Computed values

| Formula | Symmetry | Case | Method | Remark | Result |
|---|---|---|---|---|---|
| TiAgCuAl9 | P4mm | Ga substituting for Al (next to 8 Al, 2 Cu and 2 Ti), 1 in 36 | DFT-PBEsol | - | substitution energy 0.03 eV |
| ordered Rb0.2Na0.8I | C2/m | (110) surface, 8.8 Å film | DFT-r2SCAN | - | ionization potential 6.08 eV |
| MnFe2Ni2 | R-3m | point defect Cu_{Fe}, 1 in 14 | SevenNet-l3i5 (machine-learned potential) | - | substitution energy 0.60 eV |
| CaLu2O4 | Fd-3m | point defect Va_{Lu}⁰, 28-atom cell, from the pure elements | DFT (LDA) | doubtful: it includes the strain energy of another functional's geometry | formation energy 13.38 eV |
| Rh6BSn4 | P63/mmc | point defect Va_{Rh}⁰, 44-atom cell, from the pure elements | PET-OMat-S (machine-learned potential) | - | formation energy 1.13 eV |
| ZrAu2Al2 | P4/nmm | (100) surface, 8.1 Å film | DFT-r2SCAN | - | mean distance to the nearest neighbour 2.613 Å; distance between the film's outermost nuclei 6.564 Å; shortest distance between two atoms 2.404 Å |
| VPtSe3Te | Pm | two-dimensional structure, 1 layer | TM | - | net magnetic moment 0.17 μB per atom |
| YCu6Ga6 | C2/m | neutral Cu vacancy (site 2 of 2), 26-atom cell | DFT-HSE06 | - | density of states within about 0.4 eV of the Fermi level 0.227 states/eV per atom |